Simulation summary

crystal & symmetry & system & functional & remark & result \\
\hline
the gas-phase dissociative ionization e⁻ + BCl3(AsH3) → BCl2(AsH3)⁺ + Cl + 2 e⁻ & - & - & r²SCAN-D4//ωB97X-D3(BJ) & not checked against measurements & minimum energy thermochemically required for the reaction at 0 K 10.58 eV \\
Zn/Ta co-substituted wurtzite AlN with cation-site fractions of 16.7% Zn and 8.33% Ta & - & stress-free, one Al$_{36}$Zn$_{8}$Ta$_{4}$N$_{48}$ SQS, homogeneous ferroelectric reversal along the path through the layered-hexagonal nonpolar reference & HSE06 on r²SCAN+rVV10 geometries & - & calculated E$_{gap}$ (at the transition state) 1.8 eV \\
loss of one H from BHOC(CF$_{3}$)(CHC(CF$_{3}$)(O))* to form BOC(CF$_{3}$)(CHC(CF$_{3}$)(O))* and H* on ruthenium (0001) & - & - & harmonic transition-state theory on r²SCAN+rVV10//rev-vdW-DF2 & the same calculation in rev-vdW-DF2 missed its lab check on barriers & base-10 logarithm of the forward reaction rate constant in s⁻¹ at 200 °C 12.4; base-10 logarithm of the forward reaction rate constant in s⁻¹ at 300 °C 12.6; base-10 logarithm of the forward reaction rate constant in s⁻¹ at 400 °C 12.7; log10(k$_{rev}$/s⁻¹) at 300 °C, per site at unit coverages 11.6 \\
gaseous WOS2 & - & name: oxodisulfidotungsten & r²SCAN-D4//ωB97X-D3(BJ) & not checked against measurements & vertical ionization energy 9.23 eV; first adiabatic ionization energy (cation relaxes to a rearranged structure) 9.33 eV; vertical EA 3.34 eV; adiabatic electron affinity E$_{ea}$ 3.62 eV; vertical electron detachment energy of the anion 4.31 eV \\
Ir(111)-(2×2) with 0.25 ML of O in fcc sites & - & surface Ir atom (bonded to 9 Ir, and to O of the adsorbate; 1.2 Å below the adsorbate-free surface's top heavy atom; one of 2 alike) beside intact adsorbed CF3COOH, adsorption density 0.98 nm⁻² & PBEsol ΔSCF on r²SCAN+rVV10 geometries & its lab check passed, but had no case like this; at best metastable, as a reacted form is lower; a bond of the surface opens & Ir 4f7/2 core-level binding energy relative to E$_{F}$ (calibrated against one experimental peak) 60.71 eV; Ir 4f7/2 relative binding energy (substrate line set to zero) -0.10 eV \\
monoclinic ZrO2 & P21/c & Ge on Zr's site, net spin 1 μB at charge +1 and 0 μB at charge 0 & HISS & the host also self-traps holes; such barriers missed their lab check, and real ones can be far lower & classical hole trapping barrier from configuration-coordinate potential energy curves, defect charge 0 before capture 0.01 eV; Marcus barrier for hole capture in charge state 0 0.01 eV \\
reactant complex of the gas-phase ligand exchange ZnCl2 + SiH3N(CH3)2 → Zn(N(CH3)2)Cl + SiH3Cl & - & singlet spin state & ωB97X-D3(BJ) & - & Zn–Cl distance (bond broken in the reaction) 2.15 Å; Mayer bond order of the reaction's scissile Zn–Cl bond 0.98; Si–N distance (bond broken in the reaction) 1.79 Å; Mayer bond order of the reaction's scissile Si–N bond 0.90; Zn-N internuclear distance for the bond formed in going from reactants to products 2.10 Å; bond order (Mayer) of the Zn–N bond formed on going from reactants to products 0.40 \\
amorphous SiO$_{2}$ with a surface OH density of 4.1 nm⁻² & - & band of the antisymmetric Si-C stretch of CH3 bonded to Si (mixed with the skeletal bend at Si bonded to two C, Cl and O; rock of CH3 bonded to Si; one mode per cell) at the reacting site after the step O-H* + SiMe3Cl → O-SiMe2Cl* + CH4, computational cell 1.5 nm² in area & r²SCAN+rVV10 & such values missed their lab check in r2SCAN+rVV10; one small patch, and a learned potential made the glass; the product may have lower forms & harmonic wavenumber 815 cm⁻¹; harmonic wavenumber with deuterium substituted for hydrogen 733 cm⁻¹ \\
the reaction Ta((CH3)3CNH)(NH)* → Ta((CH3)3CNH)N* + H* on N-terminated ε-TaN(10-11) & - & - & harmonic transition-state theory on r²SCAN+rVV10//rev-vdW-DF2 & the same calculation in rev-vdW-DF2 missed its lab check on barriers & base-10 logarithm of the forward reaction rate constant in s⁻¹ at 200 °C 6.3; base-10 logarithm of the forward reaction rate constant in s⁻¹ at 300 °C 7.5; base-10 logarithm of the forward reaction rate constant in s⁻¹ at 400 °C 8.4; log10(k$_{rev}$/s⁻¹) at 300 °C, per site at unit coverages 0.2 \\
CH$_{3}$CH$_{2}$OH + Cl → CH$_{3}$CH$_{2}$O + HCl reaction with all species adsorbed on W(110) & - & - & optB88-vdW//rev-vdW-DF2 & the same calculation in rev-vdW-DF2 missed its lab check; a lower path, on which other bonds change too, may exist & barrier height from the separately adsorbed reactants 1.29 eV \\
SiOCN (amorphous, 11 at% H, model formula Si$_{40}$O$_{40}$N$_{18}$C$_{10}$H$_{14}$) & - & one CO2 molecule, at the minimum-energy site of one simulation cell, centre 2.85 Å from the closest atom of the guest-free glass, closest contact O···H = 2.18 Å & rev-vdW-DF2 on r²SCAN+rVV10 geometries & not checked against measurements; the glass is a bond-switching model; for the intact gas, which may also react with the glass & binding energy of the dissolved species in the host (free gas as zero, negative if bound) -0.44 eV \\
Ag & Fm$\bar{3}$m & adsorbed atomic Cl on the (111) surface, Cl adsorbed at the close-packed B step (triangular microfacet) of unreconstructed stepped (332) with 13.2 Å wide terraces, coordinated to 1 edge Ag, one adsorbate every 8.6 Å along the step & PBEsol & - & height h above the ideal (unrelaxed) step edge 1.89 Å; lateral offset from the unrelaxed step edge toward the lower terrace 1.08 Å; minimum Cl-Ag distance 2.32 Å \\
near-interfacial O vacancy with incorporated hydrogen and fluorine in the all-amorphous SiO$_{2}$/InGaZnO$_{4}$ heterostructure (model no. 2) & - & 0.5 Å deep in a-InGaZnO$_{4}$, measured from interface 2 & HISS & one site in one model; shallow levels aren't counted & equilibrium charge state over the entire bandgap of amorphous InGaZnO$_{4}$ 2 e \\
elementary step cyclo[CCH$_{2}$CH$_{2}$CHCHCH$_{2}$CH$_{2}$CH]* + O* -> cyclo[CCH$_{2}$CH$_{2}$CHCHCHCH$_{2}$CH]* + OH* on the Rh(211) surface & - & - & rev-vdW-DF2 & not checked against measurements & reaction energy E$_{rxn}$, non-interacting separate adsorbates -0.42 eV \\
4H-SiC (space group P6₃mc) in which Te replaces 2.78% of the C atoms (1.3×10²¹ cm⁻³) & - & periodic array of neutral dopants, site beside 4 Si (hexagonal), at the undoped r2SCAN lattice, third-lowest competing form, site symmetry 3m & r2SCAN & not checked against measurements & energy relative to the preferred form with site symmetry m 0.25 eV; average distance from Te to its nearest neighbors 2.365 Å; d$_{min}$(Te–NN) 2.349 Å; maximum nearest-neighbor (NN) distance d$_{max}$ of Te 2.370 Å; shift of Te away from its nominal lattice site 0.06 Å \\
Co(0001) (clean surface) & - & O atom (in MoO2; bonded to Mo, and to 3 Co of the surface) of the adsorbed product of the step MoO2Cl* → MoO2* + Cl* (earlier: MoO2Cl2 dissociates at its bond to Cl), adsorption density 1.19 nm⁻² & RPBE ΔSCF on r²SCAN+rVV10 geometries & not checked against measurements; the product may have lower forms & O 1s CLS vs. Mo-bonded O in gas-phase MoO$_{2}$Cl$_{2}$ (WF of the adsorbate-free surface added) -3.00 eV \\
Si–H bond scission by HF$_{2}$⁻(aq) in the SiGe model cluster Si(GeH$_{3}$)$_{3}$–H & - & associative attack at 1 molar etchant, with 3 more water molecules included explicitly & B3LYP-D4/C-PCM & this method missed its lab check & free energy rise between the two structures that determine the ωB97M-V barrier (25 °C) 108.1 kJ/mol \\
low-density a-InGaZnO$_{4}$ model with ρ = 5.53 g·cm⁻³ & - & O vacancy (charge +1; the missing O was bonded to 3 In; nearest metals In at 2.1 Å, In at 2.3 Å, In at 2.4 Å, Ga at 3.6 Å and Zn at 3.7 Å) & HSE06 on r²SCAN geometries & not checked against measurements; a learned potential made the glass; this form is never the stable one in HSE06 & standard deviation of the complete electron paramagnetic resonance line shape from hyperfine coupling to indium, gallium and hydrogen nuclei 562.1 mT; RMS field spread σ$_{B}$ of the whole In, Ga and H EPR hyperfine pattern about its center of gravity (largest single-nucleus contribution excluded) 28.3 mT; unpaired-spin participation ratio relative to the cell size (about 170 atoms) 0.032 \\
amorphous Si$_{3}$N$_{4}$ with 4.3 NH$_{2}$ and 4.3 NH per 100 Å² of surface & - & reaction N-H* + MoCl5 → N-MoCl4* + HCl at a full inhibitor layer of butylamine (bound by BuNH2 → C4H11N*; 1.7 per nm²), less one molecule per cell,, 1.16 nm² slab cell, gas phase at 10 Pa & transition-state theory on optB88-vdW//r²SCAN+rVV10 & not checked against measurements; an unconfirmed saddle; its edge-sharing tetrahedra may be unusually reactive; one patch of a glass that a learned potential made; the slab has a lower form; with estimated vibrations & k$_{B}$ T² d ln k/dT for the reaction from the adsorbed state at 400 °C 0.46 eV; log10 of the first-order rate constant for reaction of the adsorbed species, in s⁻¹, at 400 °C 9.8; log10 of the back-reaction rate constant in s⁻¹ at 400 °C 9.9; log10 of the fraction of impinging molecules that react at 400 °C 0.0 \\
the gas-phase abstraction SiCl(CH3)3 + SiH3 → Si(CH3)3 + SiH3Cl & - & - & ωB97X-D3(BJ) & - & Si-Cl distance (new bond, second product) 2.05 Å; MBO(Si–Cl) for the new bond in the second product 1.13; Hirshfeld partial charge q(Si) in the second product 0.34 e \\
free-standing (101) slab of polar orthorhombic (Pca21) Hf$_{0.5}$Zr$_{0.5}$O$_{2}$ with 8 cation layers & - & c as the polar axis, Hf layers alternating with Zr layers, 37 Å² surface cell with 1 H⁺ bound to the negative side and 1 NH$_{2}$⁻ to the positive side & r²SCAN+rVV10 & not checked against measurements & ratio of mid-film to bulk polar displacement along the bulk polar direction 111 %; mid-film cation–anion polar displacement (in-plane magnitude) 0.225 Å; u$_{cation}$ − u$_{anion}$ at the slab center, projected on the normal pointing to the positive face 0.228 Å \\
gas-phase electron-impact dissociative ionization CoF$_{2}$(NH$_{2}$) + e⁻ → NH$_{2}$⁺ + CoF$_{2}$ + 2e⁻ & - & - & CCSD(T)//ωB97X-D3(BJ) & not checked against measurements & minimum energy thermochemically required for the reaction at 0 K 12.84 eV \\
4H-SiC & P63mc & Cl on C's site, 4H polytype, charge +2, spin 1/2, on the hexagonal site of C, about Cs symmetry, nucleus: Si with 4 C at 1.89 to 1.91 Å and 1 Si at 2.63 Å, 2.63 Å from the atom with the most spin & HSE06 & - & Voronoi spin population of the atom 0.052 electrons; net p-electron spin within the atom's projector augmented-wave sphere 0.001 electrons; d contribution to the site's PAW-sphere spin magnetisation 0.015 electrons \\
In-Ga-Zn oxide (amorphous, 2:3:1 metal atomic ratio) & - & Ga atom (bonded to 4 O; to 5 O without the defect; 2.25 Å from the defect) at an O vacancy (charge 0; the missing O was bonded to 1 In and 3 Ga; nearest metals In at 1.8 Å, Ga at 2.0 Å, Ga at 2.3 Å, Ga at 2.3 Å and Zn at 3.5 Å) & HSE06 on r²SCAN geometries & such values missed their lab check; a learned potential made the glass & ⁷¹Ga quadrupolar coupling constant C_Q -14.8 MHz \\
(0001)-oriented α-Al$_{2}$O$_{3}$ with a hydroxylated surface, 15.3 bridge-bonded OH per nm² & - & reaction O-AlMe2* → O-Al(CH2)* + CH4 (hydrogen transfer between ligands; following O-H* + AlMe3 → O-AlMe2* + CH4; the grafted Al is bonded to one O and one OH of the surface), slab model with a 1.37 nm² lateral cell & ωB97M-V//r²SCAN+rVV10 & not checked against measurements & reaction energy to the separated products 2.10 eV; ΔE(ads. products), pre-desorption reaction energy 1.89 eV; product desorption energy 0.21 eV \\
clean (100) surface of TiN & - & reaction RuCp2 → C10H9Ru* + H* (by C-H scission, on the surface's metal atoms; RuCp2 = bis(cyclopentadienyl)ruthenium) at a full inhibitor layer of acetic acid (bound by AcOH → C2H3O2* + ½ H2; 5.6 per nm²), less one molecule per cell,, 1.78 nm² of surface per supercell & optB88-vdW//r²SCAN+rVV10 & not checked against measurements; other bonds change too & reaction energy from the separated reactants to the adsorbed products 0.49 eV \\
TiSi2 & Fddd & off-center S on Ti's site, with a the shortest axis and c the longest & RPBE + defect scattering theory & not checked against measurements & direction-averaged residual resistivity per atomic percent in the dilute limit 24.0 μΩ cm per at.% \\
SiBCN (amorphous, 8 at% H, model formula Si$_{28}$B$_{24}$N$_{54}$C$_{8}$H$_{10}$) & - & reaction B-C + HF → B-F + H-C of one molecule with one B-C bond, arithmetic mean across 3 typical bonds & r²SCAN+rVV10 & this method missed its lab check on reaction energies; the glass is a bond-switching model; this glass's gap and easiest reactions may be those of defects; many such bonds gave no path & E(product) − E(empty glass) − E(free molecule) -0.77 eV \\
zinc-blende GeSi & F-43m & Au on Si's site, with the pure elements as reservoirs & r²SCAN with HSE06 band edges & not checked against measurements & ΔH$_{f}$ (E$_{F}$ = E$_{VBM}$ + E$_{g}$/2) 1.61 eV; stable charge state q at midgap E$_{F}$ 0.00 e \\
Zr + Pt system (two neutral atoms in free space) & - & lowest potential curve found, separated-atom asymptote set to zero & scalar-relativistic PBE0 & not checked against measurements & interatomic potential at 0.35 Å 10486.3 eV; interatomic potential at 0.4 Å 7211.1 eV; interatomic potential at 0.45 Å 5045.7 eV; interatomic potential at 0.5 Å 3572.2 eV; interatomic potential at 0.6 Å 1921.8 eV; interatomic potential at 0.7 Å 1111.7 eV \\
surface reaction CH$_{3}$CH(CH$_{2}$)NCHCNC(CH$_{2}$)CH$_{3}$* → CH$_{3}$CH(CH$_{2}$)NCHCNC(CH$_{2}$)CH$_{2}$* + H* on the Ni-terminated δ-Ni$_{2}$Si(100) surface (axes b < a < c) & - & - & harmonic transition-state theory on r²SCAN+rVV10//rev-vdW-DF2 & the same calculation in rev-vdW-DF2 missed its lab check on barriers & base-10 logarithm of the forward reaction rate constant in s⁻¹ at 200 °C 4.1; base-10 logarithm of the forward reaction rate constant in s⁻¹ at 300 °C 5.5; base-10 logarithm of the forward reaction rate constant in s⁻¹ at 400 °C 6.6; log10(k$_{rev}$/s⁻¹) at 300 °C, per site at unit coverages 7.4 \\
Cu1 La1 Si1 & P6$_{3}$/mmc & after r2SCAN structural relaxation & r2SCAN & - & G/A (ballistic) across (0001) 0.116 ×10¹⁵ S/m²; G/A (ballistic) across (10$\bar{1}$0) 0.216 ×10¹⁵ S/m²; G/A (ballistic) across (11$\bar{2}$0) 0.217 ×10¹⁵ S/m²; G/A (ballistic) across (10$\bar{1}$1) 0.208 ×10¹⁵ S/m² \\